DFT results

With r2SCAN+SOC, we obtain for orthorhombic Li$_2$CaTa$_2$O$_7$ (space group Cmcm, #63) a valence-band spin splitting of 0.00 meV, a VB spin-splitting coefficient α of 0.00 eV Å, a conduction band spin-splitting energy of 0.00 meV and a spin-splitting parameter α of the conduction band of 0.00 eV Å.

Calculations on monoclinic CsK(NO$_3$)$_2$ (space group C2/c, #15) with r2SCAN yield a m$_e$* along [101] of 1.9 m₀, an electron effective mass along b of 2.4 m₀ and an effective mass m$_n$* for electrons 13° away from [10$\bar{1}$] of 4.7 m₀.